Compound & Space group & Case & Method & Result \\
\hline
Ga$_2$HfMg & No. 123 & - & PBEsol & density of states within about 0.2 eV of the Fermi level 0.344 states/eV per atom; mean Fermi velocity 7.159 10⁵ m/s; shear modulus (Hill average) 61.10 GPa; Young's modulus (Hill average) 150.7 GPa; elastic constant C11 161.1 GPa; elastic constant C12 47.27 GPa \\
KCs$_2$OI & No. 123 & - & AM05 & theoretical band gap 0.62 eV \\
Cu$_7$Zn & No. 225 & - & PBEsol & lowest optical phonon at the zone centre (negative if imaginary) 111.7 cm⁻¹; electron-phonon coupling constant λ 0.150; electrons' mean free path at 300 K 29.54 nm \\
In$_3$Se$_2$S$_2$ & No. 12 & -4.5% biaxial strain in the (001) plane, other dimensions held & PET-OMat-S (machine-learned potential) & lowest optical phonon at the zone centre (negative if imaginary) 51.67 cm⁻¹ \\